Computed values

r2SCAN meta-GGA gives Na$_2$Ge$_3$P$_3$ [C2/m] a cell volume per atom of 23 Å3/atom.

r²SCAN+rVV10 and r²SCAN gives zirconium(IV) iodide [C2/c] a hole Fröhlich parameter α$_h$ of 2.39, a hole polaron stabilization energy of 51 meV, a h⁺ polaron eff. mass of 3.2 mₑ and an effective longitudinal optical phonon frequency of 21 meV.

r2SCAN meta-GGA predicts that layered perovskite BaLa$_2$In$_2$O$_7$ has a static dielectric constant κ of 22.

r²SCAN+rVV10 predicts that CuSbS3 [R-3] (at 300 K) has an a-axis lattice thermal conductivity of a single 100 nm grain of 7.8 W/m-K, an intragrain lattice thermal conductivity along b for a grain size of 100 nm of 7.8 W/m-K and a grain-interior phonon thermal conductivity parallel to c at 100 nm grain size of 1.0 W/m-K.

r2SCAN meta-GGA gives x-calcium orthosilicate [P2$_1$/c] (temperature: 300 K) a lattice thermal conductivity κ$_L$ of 1.3 W/m-K, an isotopically pure lattice thermal conductivity of 1.3 W/m-K, a lattice thermal conductivity at a grain size of 100 nm of 1.3 W/m-K, a lattice contribution to the thermal diffusivity of 0.63 mm²/s, a C$_V$ per unit volume of 2.10 MJ/(m³ K) and a heat-capacity-weighted anharmonic phonon linewidth as a percentage of frequency of 3.9.

r²SCAN+U gives Ba$_2$Cu$_2$NiF$_{12}$ [P$\bar{1}$] (temperature: 300 K) a phonon frequency below which 50% of the heat is carried for a grain size of 100 nm of 52 cm-1 and a phonon frequency below which 90% of the heat is carried for a grain size of 100 nm of 229 cm-1.

r2SCAN meta-GGA gives 3R-MoTe2 [R3m] a per-axis u$_{rms}$ of Mo at T = 0 K of 3.4 pm, a per-axis u$_{rms}$ of Mo at T = 300 K of 7.8 pm, a per-axis u$_{rms}$ of Te at T = 0 K of 3.5 pm and a per-axis u$_{rms}$ of Te at T = 300 K of 8.3 pm.

r²SCAN+U+rVV10 predicts that Tl$_2$MoCl$_6$ [I4/mmm] has a net magnetic moment μ of 0.0 μB/atom.